DFT results

When Si on Mo's site at the ⟨100⟩ edge dislocation in molybdenum (Im-3m) (⟨100⟩(011) slip system, dislocation line along ⟨011⟩, one defect every 8.9 Å along the dislocation) is calculated with PBEsol, the shortest bond length of Si at the dislocation core is 2.49 angstrom, the Löwdin charge on Si at the dislocation core is -0.32 e, the core-centre distance of the minimum-energy site is 1.7 angstrom and the excess Voronoi volume of the lowest-energy site, evaluated in the undecorated dislocation core is -6.2 %.

We ran r2SCAN on Si on Ga's site at the threading edge (a-type) dislocation in gallium mononitride (P6_3mc) (Burgers vector 1/3⟨11-20⟩, line along [0001], glide plane (1-100), core structure: 5/7 ring, one defect per 10.4 Å of line) and found that its nearest-neighbour distance of Si in the bulk, charge state +1 is 1.78 angstrom and its q_Löwdin(Si), bulk, defect charge +1 is 1.46 e.

We ran r2SCAN on Si on Ti's site at the I2 stacking fault on (0001) in Ti (P63/mmc) (remark: this method probably overstates the magnetism) and found that its nearest-neighbour distance of Si at the site closest to the fault plane is 2.81 angstrom, its Si nearest-neighbour distance far from the fault plane is 2.791 angstrom and its ΔV_rel at a site remote from the fault plane is -7.3 Å^3.

We ran RPBE on Si on Co's site at the basal ⟨a⟩ edge dislocation in cobalt metal (P6_3/mmc) (b = 1/3⟨11-20⟩, line direction ⟨1-100⟩, slip plane (0001), one defect per 8.7 Å of dislocation line) and found that its shortest bond length of Si at the dislocation core is 2.36 angstrom, its Löwdin charge on Si at the dislocation core is -0.68 e, its Hirshfeld moment on the Si atom at the dislocation core is 0.10 μB, its core-centre distance of the minimum-energy site is 5.0 angstrom and its excess Voronoi volume of the lowest-energy site, evaluated in the undecorated dislocation core is -2.4 %.

When Si on Ge's site at the 90° Shockley partial in germanium (Fd-3m) (Burgers vector 1/6⟨112⟩, line along ⟨110⟩, glide plane (111), core structure: glide set, with the double-period reconstruction, one defect per 16.1 Å of line) is calculated with r2SCAN, the shortest bond length of Si at the dislocation core in the 0 charge state is 2.36 angstrom, the Loewdin partial charge of the silicon atom at the dislocation core, for overall defect charge 0 is 0.14 e, the lowest-energy site to core center distance (q = 0) is 4.5 angstrom and the percentage excess in Voronoi volume, in the pristine core, at its preferred site in charge state 0 is -5.8 %.

When Si on As's site at the As core of the 30° Shockley partial in GaAs (F-43m) (Burgers vector 1/6⟨112⟩, line along ⟨110⟩, glide plane (111), core structure: glide set, with its core atoms paired along the line, one defect per 16.0 Å of line) is calculated with r2SCAN, the shortest bond length of Si at the dislocation core in the -1 charge state is 2.34 angstrom, the Loewdin partial charge of the silicon atom at the dislocation core, for overall defect charge -1 is 0.05 e, the lowest-energy site to core center distance (q = -1) is 1.0 angstrom and the percentage excess in Voronoi volume, in the pristine core, at its preferred site in charge state -1 is 5.3 %.

We ran r2SCAN on Si on C's site at the single Shockley stacking fault (4,2) on (0001) in SiC (P63mc) (6H polytype, Zhdanov numbers counted towards the Si face, charge 0) and found that its nearest-neighbour distance of Si at the site closest to the fault plane is 2.148 angstrom, its Si nearest-neighbour distance far from the fault plane is 2.148 angstrom and its ΔV_rel at a site remote from the fault plane is 15.8 Å^3.

When Si on Rh's site at the 1/2⟨110⟩ edge dislocation in elemental rhodium (Fm-3m) (slip vector 1/2⟨110⟩ on (111), line sense along ⟨112⟩, one defect per 9.3 Å of dislocation length) is calculated with PBEsol, the nearest-neighbor distance of Si in the bulk is 2.65 angstrom and the Löwdin charge of Si in the bulk is -0.23 e.

We ran PBEsol on Si on Ag's site at the 1/2⟨110⟩ edge dislocation in metallic silver (Fm-3m) (slip vector 1/2⟨110⟩ on (111), line sense along ⟨112⟩, one defect per 9.9 Å of dislocation length) and found that its nearest-neighbor distance of Si in the bulk is 2.83 angstrom and its Löwdin charge of Si in the bulk is -0.97 e.

We ran PBEsol on Si on Al's site at the 1/2⟨110⟩ 60° dislocation in aluminium (Fm-3m) (slip vector 1/2⟨110⟩ on (111), line sense along ⟨110⟩, one defect per 8.5 Å of dislocation length) and found that its nearest-neighbor distance of Si in the bulk is 2.82 angstrom and its Löwdin charge of Si in the bulk is 0.04 e.

When Si on W's site at the 1/2⟨111⟩ edge dislocation in wolfram (Im-3m) (slip vector 1/2⟨111⟩ on (110), line sense along ⟨112⟩, one defect per 7.7 Å of dislocation length) is calculated with PBEsol, the shortest bond length of Si at the dislocation core is 2.45 angstrom, the Löwdin charge on Si at the dislocation core is -0.26 e, the core-centre distance of the minimum-energy site is 1.0 angstrom and the excess Voronoi volume of the lowest-energy site, evaluated in the undecorated dislocation core is -2.8 %.

We ran PBEsol on Si on Ta's site at the 1/2⟨111⟩ edge dislocation in elemental tantalum (Im-3m) (slip vector 1/2⟨111⟩ on (110), line sense along ⟨112⟩, one defect per 8.0 Å of dislocation length) and found that its nearest-neighbor distance of Si in the bulk is 2.82 angstrom and its Löwdin charge of Si in the bulk is -0.32 e.